DFT results

Within r2SCAN on r2SCAN+rVV10 geometries, a surface O atom (bonded to 2 Hf, and to Hf of the adsorbate; accepting an H bond from O; 0.4 Å below the adsorbate-free surface's top heavy atom) beside the adsorbed product of the step N-H* + Hf(NMe2)4 → N-Hf(NMe2)3* + HNMe2 on aminated monoclinic HfO2(001), with 3.8 bridging NH2 and 3.8 bridging OH per nm² (coverage 0.95 per nm²) (remark: the surface is metastable, as it has a lower form; the product may have lower forms) is found to have a Bader charge on O in the ground state of -1.31 e and a q_Bader(O) with the core hole (hole charge included) of -0.80 e. A surface O atom (bonded to Si, and to Hf of the adsorbate; 0.4 Å below the adsorbate-free surface's top heavy atom) beside the adsorbed product of the step Hf-O-H* + Zr(NMe2)4 → Hf-O-Zr(NMe2)3* + HNMe2 (earlier: HfCl4 binds at O-H and loses Cl as HCl, then H2O replaces the grafted group's Cl with OH, releasing HCl (three times)) on α-cristobalite SiO2(101) with 4.9 Q³ silanols/nm² (0.61 nm⁻² coverage) was studied in r2SCAN on r2SCAN+rVV10 geometries (remark: the product may have lower forms), where its Bader charge on O in the ground state equals -1.47 e and its q_Bader(O) with the core hole (hole charge included) equals -0.83 e. A surface O atom (bonded to 2 Al, and to Hf of the adsorbate; level with the adsorbate-free surface's top heavy atom; one of 3 alike) beside the adsorbed product of the step O-H* + (O)2HfCl2* → (O)3HfCl* + HCl (earlier: HfCl4 binds at O-H and loses Cl as HCl, then the grafted group loses Cl as HCl to another O-H) on hydroxylated α-Al2O3(0001) (15.3 bridging OH/nm²) (0.73 nm⁻² coverage) was studied in r2SCAN on r2SCAN+rVV10 geometries (remark: the product may have lower forms), where its Bader charge on O in the ground state equals -1.44 e, its q_Bader(O) with the core hole (hole charge included) equals -0.84 e and its range of initial-state O 1s core-level shifts among like atoms (max − min) equals 0.23 eV.